Calculated properties

Q: What does r²SCAN give for PtAuZn (I4mm)?
A: The near-Fermi-level density of states (DOS, window half-width ≈ 0.2 eV) is 0.269 states/eV per atom, the ⟨v_F⟩ is 10.26 10⁵ m/s, the Drude plasma energy ħω_p averaged over directions is 7.284 eV, the ab-plane unscreened plasma frequency is 7.111 eV, the intraband plasma energy for polarisation parallel to the c axis is 7.618 eV and the ρ × λ (directional average) is 10.24 10⁻¹⁶ Ω m².

Q: What does PET-OMAD-S (machine-learned potential) give for W₂PtPd₃ (No. 25)?
A: The formation energy is -0.2 eV/atom.

Task: estimate the PBEsol result for Y₂Co₂RhSi (No. 12) (remark: without LO-TO splitting).
Answer: top zone-centre optical mode 343 cm-1

Task: estimate the MACE-MPA-0 (machine-learned potential) result for Mg₃ZnS₃Se (No. 156) (remark: without LO-TO splitting).
Answer: top zone-centre optical mode 370 cm-1

Q: What does WC give for CaAg₂S₂ (No. 164)?
A: The hole eff. mass (directional harmonic avg.) is 0.368 mₑ.

Task: estimate the r²SCAN result for Al₃AsSb₂ (No. 156) (at 0.5 GPa) (remark: without LO-TO splitting).
Answer: top zone-centre optical mode 364 cm-1

Task: estimate the HSE06 result for Ti₄C₂SnP (No. 187).
Answer: near-Fermi-level density of states (DOS, window half-width ≈ 0.2 eV) 0.245 states/eV per atom

Task: estimate the PBEsol result for AuInSn (No. 10).
Answer: mean Au-site bond distance (CN = 11) 3.016 Å

Q: What does r²SCAN give for Ga₄BiSb₃ (No. 215)?
A: The average volume per atom is 30 Å³ per atom.

Q: What does r²SCAN give for Sr₂PtAu₃ (No. 166) (remark: without LO-TO splitting)?
A: The top zone-centre optical mode is 164 cm-1.

Q: What does r2SCAN+D3(BJ)-ATM give for Ti₃O (No. 65)?
A: The theoretical band-gap energy is 0.0 eV.

Task: estimate the HSE06+BSE result for Na₂H₂ClF₃ (No. 6) (+4.5% (001) biaxial strain).
Answer: binding energy E_bind of the lowest momentum-direct exciton 1.621 eV, first bright exciton energy E_X 4.649 eV and index of refraction at 589 nm (excitons included) 1.467

Q: What does r²SCAN give for V₅Si (No. 65)?
A: The lowest ω_opt(Γ) (< 0 if imaginary) is 144.8 cm-1.

Task: estimate the r²SCAN result for RhPt₂Sn (No. 123) (uniaxial strain ε = -1.2% along [110]) (remark: without LO-TO splitting).
Answer: top zone-centre optical mode 202 cm-1

Task: estimate the PET-OMAD-S (machine-learned potential) result for BaCu₂S₂ (No. 141) (ε_biax = -3% in the (001) plane, all other strains zero).
Answer: strain energy E_s 12.08 meV per atom and half-trace of the in-plane stress tensor (compression negative) -2.887 GPa

Q: What does PBEsol give for InGaSc4N6 (Cm)?
A: The electron effective mass m* is 0.61 mₑ.

Q: What does LDA give for TaNi₂Ga (No. 225)?
A: The near-Fermi-level density of states (DOS, window half-width ≈ 0.2 eV) is 0.524 states/eV per atom and the ⟨v_F⟩ is 3.752 10⁵ m/s.

Task: estimate the r²SCAN result for CsAlH4 (F-43m).
Answer: total (electronic + ionic) dielectric constant 5

Q: What does RS-DDH give for aluminum arsenide (AlAs) (uniaxial strain ε = -3% along [110])?
A: The theoretical minimum direct band gap is 2.692 eV.
Experimentally, unstrained AlAs (zincblende, F-43m) has a smallest direct gap of 3.14 eV (300 K, transmission).

Q: What does PET-MAD-S 1.6 (machine-learned potential) give for Sr₄SnTe₅ (No. 166)?
A: The lowest ω_opt(Γ) (< 0 if imaginary) is 36.44 cm-1.

Task: estimate the HSE06 result for ScInSe2 (P63/mmc) (-1% biaxial strain in the (0001) plane).
Answer: average volume per atom 25 Å³ per atom

Q: What does HISS+SOC give for Sr₂ScBiO₆ (No. 87)?
A: The theoretical band-gap energy is 4.5 eV.

Task: estimate the LDA result for Ru₄GeSi₃ (No. 146) (at 4 GPa).
Answer: theoretical minimum direct band gap 0.302 eV

Task: estimate the TM result for ScInS₂ (No. 160).
Answer: average volume per atom 22 Å³ per atom

Task: estimate the PET-OMAD-S (machine-learned potential) result for Ta₃NbRh₄In₂ (No. 38) (-0.8% (010) biaxial strain) (remark: without LO-TO splitting).
Answer: top zone-centre optical mode 228 cm-1

Task: estimate the PET-OMat-S (machine-learned potential) result for BaRhCoSb₂ (No. 119).
Answer: formation energy -0.5 eV/atom

Q: What does evGW@r2SCAN give for AlSiTe₃ (No. 12) (+1% (001) biaxial strain)?
A: The theoretical minimum direct band gap is 2.072 eV.

Q: What does r2SCAN+D3(BJ)-ATM+SOC give for Ag2InGaSSe3 (P1)?
A: The formation energy is -0.6 eV/atom.

Task: estimate the r²SCAN result for zirconium disulfide (ZrS₂) (No. 12).
Answer: ⟨ε_∞⟩ 9.205 and n_avg (long-wavelength limit, mean over directions) 3.034
As measured, ZrS2 (CdI2 type, P-3m1) has an electronic permittivity of 9.23 (in the basal plane, 298 K, infrared reflectance). As measured, ZrS2 (P-3m1) has a refractive index of 1.74 (along c).

Q: What does HSE06 give for antiperovskite Co₃PdN?
A: The bulk modulus B is 199 GPa.

Task: estimate the PET-MAD-S 1.6 (machine-learned potential) result for Sr₂Ir₂AlSi (No. 99).
Answer: maximum zone-centre phonon frequency ω_max of the modelled cell 379.5 cm-1

Q: What does PET-OMat-S (machine-learned potential) give for HfZrCoNi (Amm2) (-2% biaxial strain in the (001) plane)?
A: The average volume per atom is 16 Å³ per atom.